{"formula": "free pair of neutral silicon and rhenium atoms", "case": "lowest electronic state found, relative to the separate atoms", "xc": "scalar-relativistic CCSD(T)", "remark": "not checked against measurements; lacks spin-orbit coupling, which matters here", "interaction energy (1.8 Å apart) [eV]": -0.245, "interaction energy (2 Å apart) [eV]": -2.410}